{"formula": "clean W(110) surface", "case": "reaction MoCl5 → MoCl4* + Cl* at a full inhibitor layer of iodoethane (bound by EtI → C2H4* + I* + ½ H2; 2.7 per nm²), less one molecule per cell,, 1.48 nm² supercell", "xc": "r2SCAN+rVV10", "remark": "an unconfirmed saddle; the inhibitors move aside, over an unknown barrier; the reference layer relaxed to a lower form", "partial charge of the reacting Mo atom at the transition state from Bader analysis [e]": 1.16, "partial charge of the reacting Cl atom at the transition state from Bader analysis [e]": -0.59}